According to r2SCAN+rVV10, BiIn3Se6 [P21/m] has a mean Bader charge on bismuth atoms of 1.16 e, a mean Bader charge on indium atoms of 1.19 e and a mean Bader charge on selenium atoms of -0.79 e. According to r2SCAN+rVV10, C7H7NO [P21/c] has a mean Bader charge on carbon atoms of 0.29 e, a mean Bader charge on hydrogen atoms of 0.08 e, a mean Bader charge on oxygen atoms of -1.24 e and a mean Bader charge on nitrogen atoms of -1.38 e. At the r²SCAN level, AuRhF6 [R-3] shows a mean Bader charge on gold atoms of 1.51 e, a mean Bader charge on rhodium atoms of 1.86 e and a mean Bader charge on fluorine atoms of -0.56 e. At the r2SCAN+rVV10 level, HgBeTe2 [Cm] shows a mean Bader charge on mercury atoms of 0.16 e, a mean Bader charge on beryllium atoms of 1.55 e and a mean Bader charge on tellurium atoms of -0.85 e. According to r²SCAN, Zn2As2O7 [C2/m] has a mean Bader charge on zinc atoms of 1.45 e, a mean Bader charge on arsenic atoms of 2.90 e and a mean Bader charge on oxygen atoms of -1.24 e. According to r²SCAN, TaNbB3 [Cmcm] has a mean Bader charge on tantalum atoms of 1.16 e, a mean Bader charge on niobium atoms of 1.43 e and a mean Bader charge on boron atoms of -0.86 e. At the r2SCAN+rVV10 level, Ba4InP4 [P42/nmc] shows a mean Bader charge on barium atoms of 1.34 e, a mean Bader charge on indium atoms of 0.67 e and a mean Bader charge on phosphorus atoms of -1.51 e. According to r²SCAN, Ba2Ru3B5 [C2] has a mean Bader charge on barium atoms of 1.20 e, a mean Bader charge on ruthenium atoms of -0.22 e and a mean Bader charge on boron atoms of -0.35 e.